First-principles data

r2SCAN gives Sn₂PN₃ (space group P2₁) a mean distance between the tin site and the 3 closest atoms of 2.253 Å.